Computed values

HSE06 gives K3As4OBr2Cl4F7 (space group P1) a static dielectric constant ε0 of 9.4.